crystal	case	method	remark	segregation energy at the most favourable site relative to the corresponding bulk NiAl site, negative if bound [eV]
B occupying an interstitial site at the CsCl-type NiAl Σ5 (210)/[001] symmetric tilt grain boundary	boundary loaded with 1.36 solute atoms per nm²	RPBE	not checked against measurements	-2.82